Simulation summary

Sr4In6O12Te in #217
functional: HSE06 hybrid DFT
calculated min. direct gap: 2.142 eV

ZnSnP2 in R3m, on the lattice of ZnSnAs2
functional: r2SCAN meta-GGA
mean nearest-neighbour distance: 2.514 Å
P-site bond length averaged over the 4 nearest neighbours: 2.556 Å

Mg5Se2Te3 in #119
functional: r²SCAN+D4
remark: doubtful
direction-averaged hole mass mh (harmonic mean): 0.586 m₀

thallous hexafluorophosphate (TlPF6) in #166
functional: r²SCAN0
calculated bandgap: 8.35 eV

Bi2GaO4F in C2/m
functional: B1WC
calculated min. direct gap: 3.388 eV

AuLiCuPSe4 in #82, under uniaxial strain of +1.5% in the [001] direction
functional: r²SCAN+SOC
E_strain: 0.473 meV/atom
tension-positive uniaxial stress: 0.462 GPa

ZrTi3N4O2 in Cm
functional: HSE06 hybrid DFT
cell volume per atom: 11.5 Å³/atom

InGaBi2S2 in #8
functional: DFT-LDA
remark: doubtful: it includes the strain energy of another functional's geometry
E_form: -0.34 eV atom⁻¹

Ba2BeN2 in I4/mmm
functional: revTPSS
calculated bandgap: 0.78 eV

Ir2MgAl in #123
functional: HSE06 hybrid DFT
calculated bandgap: 0.00 eV

SnGe7 in #121
functional: PET-OMAD-S (machine-learned potential)
cell volume per atom: 24.2 Å³/atom

Ti2Co2Al in #71
functional: DFT (PBEsol)
bulk modulus: 170 GPa

SrCuTeF in #129, under uniaxial strain of -1.2% in the [100] direction
functional: r2SCAN meta-GGA
cell volume per atom: 20.6 Å³/atom

B3NP2 in #44, under uniaxial strain of +2.4% in the [001] direction
functional: GFN1-xTB (tight binding)
E_strain: 5.860 meV/atom
tension-positive uniaxial stress: 8.095 GPa

tetragonal germanium monoarsenide
functional: SevenNet-0 (machine-learned potential)
cell volume per atom: 21.5 Å³/atom

PbHg3Te4 in P-43m
functional: HSE06 hybrid DFT
E_form: -0.23 eV atom⁻¹

Sr4Zn in #87
functional: r2SCAN meta-GGA
a: 10.48 Å
lattice parameter c: 4.066 Å
D_calc: 3.092 g/cm3
mean nearest-neighbour distance: 3.407 Å

Sc2CF2 in #164
functional: DFT (PBEsol)
remark: doubtful
direction-averaged hole mass mh (harmonic mean): 1.028 m₀

La3ZnCd in #63
functional: DFT (PBEsol)
calculated bandgap: 0.00 eV

MgSiP2O8 in #12
functional: r2SCAN meta-GGA
E_form: -2.63 eV atom⁻¹

Ni9Cu2Ag in #12
functional: r2SCAN meta-GGA
E_form: 0.10 eV atom⁻¹

RbKP2F8 in #5, at the lattice parameters of RbKAs2F8
functional: HSE06 hybrid DFT
calculated min. direct gap: 6.410 eV

NiAlGe in P4/nmm
functional: MACE-MPA-0 (machine-learned potential)
E_form: -0.35 eV atom⁻¹

CaCo3B2 in P6/mmm
functional: SCAN
density of electronic states g(E) within roughly 0.2 eV on either side of the Fermi level: 0.264 states/eV per atom